Simulation summary

| compound | symmetry | method | remark | relative energy E_rel (reference: Pm structure) [meV atom⁻¹] |
|---|---|---|---|---|
| In₃GaN₄ | P6₃mc | GGA-PBE | - | -15.37 |
| SiSn | Pm-3m | GFN1-xTB (tight binding) | - | -20.54 |
| TaNbCN | R3m | PET-OMAD-S (machine-learned potential) | - | -56.26 |
| MgCuO₂ | P-6m2 | PBE+U | doubtful: it includes the strain energy of another functional's geometry | -48.65 |